First-principles data

Pu4 S1 Se3 (Pm-3m); r2SCAN meta-GGA; net magnetic moment μ 2.88 μB/atom
Zr8Sn, (110) film, about 14 Å thick ({100} on the underlying cubic axes), with Ti for the outermost Zr; HSE06 hybrid DFT; net magnetic moment μ 0.67 μB/atom
Fe4 Mo1(110) (I4/m), 18.0 Å film; MS-B86bl (remark: doubtful); net magnetic moment μ 1.78 μB/atom
Co12 Mo1 Ta1 Ti2 (Fmm2); DFT (PBEsol); net magnetic moment μ 0.47 μB/atom
Fe2 Pt2 V1(100) (C2/m), 8.9 Å film; r2SCAN meta-GGA (remark: doubtful); net magnetic moment μ 0.85 μB/atom
F12 Hg2 Mn1 Tc1 (C2/m); r2SCAN+D3(BJ) (remark: doubtful); net magnetic moment μ 0.00 μB/atom
Eu5 Pd2(100) (C2/c), 8.2 Å film; DFT (PBEsol); net magnetic moment μ 5.14 μB/atom
Fe1 Ge1 O1 Se1 (Pca2_1); rVV10 (remark: not the ground state); net magnetic moment μ 1.00 μB/atom
Ni1 Si1 V1(100) (Pnma), 8.9 Å film; r2SCAN meta-GGA (remark: doubtful: the cells may be in different spin or electronic states, so their differences needn't come from the stated change); net magnetic moment μ 0.35 μB/atom
Fe4 Mo1 V5 (P4/mmm); DFT (PBEsol); net magnetic moment μ 0.24 μB/atom
Cl1 Co1 F1 (P2_1/m), two-dimensional crystal, 1 layer; sX-LDA; net magnetic moment μ 1.00 μB/atom
HfTa5Mn6 (Cmmm), (010) surface, 19.4 Å film; DFT (PBEsol); net magnetic moment μ 0.15 μB/atom
MgNbCo2, (110) film, about 11 Å thick; r2SCAN meta-GGA; net magnetic moment μ 0.36 μB/atom
ScMn2Al4 (I4/mmm); r2SCAN meta-GGA; net magnetic moment μ 0.64 μB/atom
RuCo4In3 (P4/mmm); BEEF-vdW; net magnetic moment μ 0.62 μB/atom
Co1 Cr3(001) (Cmcm), 8.0 Å film; optB88-vdW (remark: doubtful); net magnetic moment μ 0.50 μB/atom
Hf2 Mn3 Nb1 (P4/mmm); revTPSS; net magnetic moment μ 0.24 μB/atom
PuBi (Fm-3m); DFT-LDA (remark: not the ground state); net magnetic moment μ 2.52 μB/atom
KCrS2 (potassium chromium disulfide) (P-3m1); DFT (PBEsol); net magnetic moment μ 0.75 μB/atom
CaMgS2, (001) film, about 8 Å thick (on the ordered crystal's own axes), with Mn for the outermost Mg; HISS; net magnetic moment μ 0.83 μB/atom
Ru1 Ti3 Zn2, thin (101)-oriented layer, about 9 Å thick ({310} on the underlying cubic axes), with Hf for the outermost Ti; DFT (PBEsol); net magnetic moment μ 0.06 μB/atom
NpAs2 (neptunium diarsenide) (P4/nmm), (100) slab, 3.9 Å film; HSE06 hybrid DFT; net magnetic moment μ 1.13 μB/atom
Mn1 Ni2(001) (I4_1/amd), 16.2 Å film; DFT-LDA; net magnetic moment μ 1.39 μB/atom
Co1 Ir5 (P-62m); rMS-RPBEl (remark: not the ground state); net magnetic moment μ 0.37 μB/atom
Bi2 Li3 Tb1 (P-3m1); DFT (PBEsol); net magnetic moment μ 0.97 μB/atom
Cr1 Cs2 F6, thin (110)-oriented layer, about 13 Å thick, with Cl for the outermost F; HSE06 hybrid DFT; net magnetic moment μ 0.22 μB/atom
Co8 Fe1 Ni3 (P-31m); HSE06 hybrid DFT; net magnetic moment μ 1.68 μB/atom
Cs2PuO2Cl4 (C2/m), (001) surface, 5.9 Å film; DFT (PBEsol); net magnetic moment μ 0.22 μB/atom
F6 Ni1 Rh1 (P312); HSE06 hybrid DFT; net magnetic moment μ 0.38 μB/atom
Ga1 Mn1 Si1(110) (I4/mmm), 8.3 Å film; HSE06 hybrid DFT; net magnetic moment μ 0.96 μB/atom
D019 Co3Pt(0001) (P6_3/mmc), 4.1 Å film; r2SCAN+rVV10; net magnetic moment μ 1.66 μB/atom
HfFeIrGa (F-43m), (110) surface, 4.3 Å film; DFT (PBEsol); net magnetic moment μ 0.34 μB/atom